Task: estimate the r2SCAN+U result for GaZrMoO6 [P42nm].
Answer: K_0 223 GPa

Task: estimate the r2SCAN+rVV10 result for SmB6O8[B(OH)3](OH)5 [#2] (remark: 4f levels left out).
Answer: convex hull distance ΔE_hull 0.0 meV/atom and calculated density 2.85 g/cc

Task: estimate the r2SCAN+rVV10 result for Mo3Te4Se2 [#187].
Answer: band-gap shift per unit pressure 45.6 meV/GPa, computed derivative of the band gap with respect to ln V -1.43 eV, computed dE_g^dir/d ln V -1.43 eV and bulk modulus B 31.4 GPa

Task: estimate the DFT (r2SCAN) result for ZrVZn4 [#216].
Answer: L* value 81, CIE a* 1, CIE b* 1 and metric chroma C*_ab 1

Q: What does DFT (r2SCAN) give for Nb5AlSn2 [#140]?
A: The shear modulus is 81.4 GPa, the E is 210 GPa, the transverse contraction ratio is 0.29, the calculated density is 8.19 g/cc, the bulk modulus B is 166 GPa and the universal elastic anisotropy index is 0.25.

Q: What does DFT (r2SCAN) give for Mg3Cu2AgIn3 [#189]?
A: The number of electrons in occupied 3d states per Cu atom is 9.8, the occupied Cu 3d band center relative to the Fermi level is -3.17 eV, the number of electrons in occupied 4d states per Ag atom is 9.8, the occupied Ag 4d band center relative to the Fermi level is -5.82 eV, the number of electrons in occupied 5s states per In atom is 1.5 and the occupied In 5s band center relative to the Fermi level is -5.61 eV.

Task: estimate the DFT (r2SCAN) result for Ca4Pt4Ge3 [#15].
Answer: partial DOS of Ca 3d states at E_F per eV and Ca atom 0.19, partial DOS of Pt 5d states at E_F per eV and Pt atom 0.18, partial DOS of Ge 4s states at E_F per eV and Ge atom 0.026 and partial DOS of Ge 4p states at E_F per eV and Ge atom 0.33

Q: What does DFT (r2SCAN) give for Y12Co5Ga [#71]?
A: The number of electrons in occupied 4d states per Y atom is 2.1, the occupied Y 4d band center relative to the Fermi level is -1.44 eV, the number of electrons in occupied 3d states per Co atom is 7.9, the occupied Co 3d band center relative to the Fermi level is -1.92 eV, the number of electrons in occupied 4s states per Ga atom is 1.2 and the occupied Ga 4s band center relative to the Fermi level is -5.94 eV.